LaNiGa₂(010) surface (No. 63) | RPBE | adsorption energy of whole NH3 in RPBE: -0.56 eV